amorphous InGaZnO4, O atom (bonded to 2 In and 1 Ga; 2.61 Å from the defect) at interstitial H (charge -1; as H on metal; nearest metals Ga at 1.6 Å, In at 2.1 Å, In at 2.7 Å, Zn at 3.3 Å and In at 3.4 Å)
functional: HSE06 on r2SCAN geometries
remark: such values missed their lab check; a learned potential made the glass; usually not the lowest form at this charge
quadrupole coupling C_Q of ¹⁷O: 4.32 MHz